DFT results

At the r2SCAN molecular dynamics level, the recoil ejection of HfF from the surface of rearranged form of bare monoclinic HfO2(001), then modified (O replaced by 2 F: 8.5 per nm²) (kick along the outward normal to the group HfF as a whole, which has 1 Hf-O and 5 Hf-F bonds to the surface and whose Hf lies 1.57 Å below the highest atom, 1.06 nm² cell at 0 K) (remark: not checked against measurements; may be off, as the trajectory didn't conserve energy well) shows an outward kinetic energy left to the HfF4 once it has escaped (estimated after a recoil of 6.349 eV) of 0.17 eV.